Computed values

Al2W [Fmmm, No. 69] was studied in r2SCAN, where its lattice constant a equals 4.558 Å, its b lattice parameter equals 4.543 Å, its c-axis lattice parameter equals 8.785 Å, its ρ equals 8.682 g/cc, its mean nearest-neighbor separation equals 2.680 Å and its mean bond length at the Al site for 10-fold coordination equals 2.756 Å.
Within r2SCAN, a (110) film of Ti2TaBi (about 12 Å thick, with Sb for the outermost Bi) is found to have a WF of 4.3 eV.
Within PET-MAD-S 1.6 (machine-learned potential), As2MoNb [Pc, No. 7] is found to have a Hill-averaged shear modulus G_H of 93.89 GPa, a Young's modulus E in the Hill approximation of 235.8 GPa, a ν_H of 0.256, a longitudinal sound velocity v_l (polycrystalline) of 5.856 km s⁻¹, an aggregate shear-wave velocity V_S of 3.355 km s⁻¹ and a Debye characteristic temperature from elastic data of 432.8 K.
Within HSE06, Ni3Bi2Se2 [C2/m] is found to have a near-Fermi-level density of states (DOS, window half-width ≈ 0.4 eV) of 0.232 states/eV per atom.
Co4Fe5Ge [C2/m, No. 12] was studied in r2SCAN, where its V/N equals 12 Å^3/atom.
Within HSE06, gallium substituting for manganese (Ga_Mn) in Al6Mn [Cmcm, No. 63] (1/4 substitution) is found to have a substitution energy E_sub of 0.9 eV.
Within GW (G0W0@r2SCAN), O5PTa [P4/nmm, No. 129] is found to have a calculated largest gap near E_F of 6.097 eV and a calculated electronic gap between occupied and empty levels of 6.097 eV.
A neutral O vacancy in LuLaO2 [R-3m] (28-atom cell, from the pure elements) was studied in PBEsol, where its E_f equals 6.4 eV.
Cu3NbS3Se [R3m, No. 160] was studied in DD-r2SCANH, where its calculated largest gap near E_F equals 2.721 eV and its calculated electronic gap between occupied and empty levels equals 2.721 eV.
Within HSE06, the (11-20) surface of Au6AgSn8 [R-3] (8.1 Å film) is found to have a WF of 4.3 eV.
Ga substituting for Mg in MgHgSe2 [I-42d] (1 in 10) was studied in PBEsol, where its substitution energy E_sub equals 1.7 eV.
Within r2SCAN, CrRbSe2(11-20) surface [P-3m1, No. 164] (t_film = 3.8 Å) is found to have a mean nearest-neighbor separation of 2.568 Å, a slab thickness between the outermost nuclei of 3.238 Å and a shortest interatomic distance of 2.375 Å.
Within PBEsol, Cl2CsCu2I(100) surface [P2_1/m, No. 11] (t_film = 14.1 Å) is found to have a calculated smallest direct gap of 2.124 eV.
Within HSEsol, zirconium substituting for lanthanum (Zr_La) in Au4Ga3La2Zn [C222, No. 21] (1/6 substitution) is found to have a near-Fermi-level density of states (DOS, window half-width ≈ 0.4 eV) of 0.442 states/eV per atom.
Within optB88-vdW, InGa3Se4 [Pm-3m] is found to have a near-Fermi-level density of states (DOS, window half-width ≈ 0.4 eV) of 0.406 states/eV per atom and a highest zone-center phonon frequency of the computed cell of 161.2 cm-1.
Within r2SCAN+D3(BJ), TiPtSe4 [C2/m] is found to have a V/N of 22 Å^3/atom.
A neutral oxygen vacancy defect (Vac_O) (4-fold site) in MgO8S2Sr [R-3, No. 148] (supercell size: 48 atoms, reference: pure elements) was studied in r2SCAN, where its E_f equals 3.1 eV.
B4BaPt4(001) surface [I4/m, No. 87] (t_film = 7.0 Å) was studied in PBEsol (remark: doubtful: this method may have relaxed the cell to another structure than the given one), where its near-Fermi-level density of states (DOS, window half-width ≈ 0.2 eV) equals 0.364 states/eV per atom.
NiRu4(010) surface [Immm, No. 71] (t_film = 3.7 Å) was studied in optB86b-vdW, where its near-Fermi-level density of states (DOS, window half-width ≈ 0.2 eV) equals 1.833 states/eV per atom.
AlCr2Mn3(110) surface [P4/mmm, No. 123] (t_film = 7.9 Å) was studied in PBEsol (remark: doubtful), where its surface energy γ equals 3.0 J/m2.
CoNi2Pd(11-20) surface [R3m, No. 160] (t_film = 3.8 Å) was studied in HSE06 (remark: doubtful: the run may have ended in a false, metastable or unconverged electronic or spin state), where its WF equals 4.4 eV.
Within AM05, GeNb3Si2Zr3 [P-62m, No. 189] is found to have a near-Fermi-level density of states (DOS, window half-width ≈ 0.4 eV) of 0.646 states/eV per atom.
BiGePt2(100) surface [Pbcm, No. 57] (t_film = 7.8 Å) was studied in PBEsol, where its surface energy γ equals 0.6 J/m2.
Within HSE06, GeLa3Pt3 [P-1, No. 2] is found to have a near-Fermi-level density of states (DOS, window half-width ≈ 0.4 eV) of 0.599 states/eV per atom.
MgTe5Y4(100) surface [I4/m, No. 87] (t_film = 9.6 Å) was studied in HISS, where its calculated band gap equals 0.0 eV.
Within r2SCAN+SOC, the (11-20) surface of LaPtPdIn [P-6m2] (9.2 Å film) is found to have a WF of 3.6 eV.
Within HSE06, a (010) thin film of Ir2Ta (around 12 Å in thickness) is found to have a WF of 5.0 eV.
The (11-20) surface of LaScO3 [P-6m2] (11.9 Å film) was studied in PBEsol, where its surface energy γ equals 1.7 J/m2.
Tungsten substituting for hafnium (W_Hf) in Hf2Si [I4/mcm, No. 140] (1/16 substitution) was studied in MS1, where its near-Fermi-level density of states (DOS, window half-width ≈ 0.4 eV) equals 0.422 states/eV per atom.
The (11-20) surface of Ag4Al3 [R3m] (7.3 Å film) was studied in SCAN+rVV10, where its WF equals 4.4 eV.
Within PBEsol, a (110) thin film of In3PdSc4 (~9 Å thick, indexed on the ordered crystal's axes, outermost In replaced by Ga) is found to have a WF of 3.6 eV.
B3As2Sb [I-4m2] was studied in HSE06, where its calculated largest gap near E_F equals 1.456 eV and its calculated electronic gap between occupied and empty levels equals 1.456 eV.